{"compound": "monoclinic zirconium dioxide", "space_group": "P2_1/c", "system": "pair made of an aluminum atom occupying a zirconium lattice site and a nitrogen atom occupying an oxygen lattice site (Al_Zr–N_O), charge +3, spin 1/2, on the O site with 3 Zr at a mean 2.09 Å, about C1 symmetry, nucleus: Zr with 7 O at 2.07 to 2.31 Å, 3.23 Å from the atom with the most spin", "method": "PBEsol on HSE06 geometries", "⁹¹Zr nuclear quadrupole coupling constant (NQCC) [MHz]": -44.7, "net spin within the atom's Voronoi cell [electrons]": 0.015}
{"compound": "HZO (HfZrO4)", "space_group": "Pc", "system": "pair made of a lanthanum atom occupying a zirconium lattice site and an yttrium atom occupying a hafnium lattice site (La_Zr–Y_Hf), polar orthorhombic phase, Hf and Zr in alternate (001) planes, charge -1, spin 1/2, about C1 symmetry, nucleus: Zr with 7 O at 2.03 to 2.31 Å, 2.13 Å from the atom with the most spin", "method": "DFT-HSE06", "remark": "this charge is never the stable one; the sign means little, as η is near 1", "⁹¹Zr nuclear quadrupole coupling constant (NQCC) [MHz]": 33.1, "nuclear quadrupole coupling asymmetry η": 0.98}